DFT results

| crystal | system | functional | remark | log10 of the forward rate constant in s⁻¹ (200 °C, per site at unit coverages) | log10 of the forward rate constant in s⁻¹ (300 °C, per site at unit coverages) | log10 of the forward rate constant in s⁻¹ (400 °C, per site at unit coverages) | log10 of the backward rate constant in s⁻¹ (300 °C, per site at unit coverages) |
|---|---|---|---|---|---|---|---|
| the reaction dmpd* + O* → CH3C(CH)CHC(CH2)CH3* + OH* on Ru(0001) | dmpd: 2,4-dimethylpentadienyl | harmonic transition-state theory on optB88-vdW//rev-vdW-DF2 | the same calculation in rev-vdW-DF2 missed its lab check on barriers | -1.6 | 1.0 | 2.8 | 3.4 |
| formation of CH4* and Si* from SiCH3* and H* on the Si-terminated PtSi (011) facet (axis convention b < a < c) | - | harmonic transition-state theory on rev-vdW-DF2 | this method missed its lab check on barriers | -7.9 | -4.3 | -1.8 | 0.0 |